Computed values

At the r2SCAN ΔSCF on r2SCAN+rVV10 geometries level, a surface Mo atom (bonded to 2 O and 10 Mo, and to Zn of the adsorbate; 1.1 Å below the adsorbate-free surface's top heavy atom) beside intact adsorbed ZnEt2 on (110) surface of molybdenum with a 2×1 superstructure of oxygen in threefold hollows at half-monolayer coverage (adsorption density 0.89 nm⁻²) (remark: its lab check passed, but had no case like this; at best metastable, as a reacted form is lower) shows a core-level Mo 3d5/2 binding energy (from the Fermi level, calibrated to one measured line) of 228.24 eV, a core-level Mo 3d5/2 binding-energy shift (relative to the substrate's own line) of 0.35 eV, an initial-state part of the Mo 3d5/2 shift (relative to the substrate's own line) of 0.40 eV and a final-state (screening) part of the Mo 3d5/2 shift (relative to the substrate's own line) of -0.05 eV.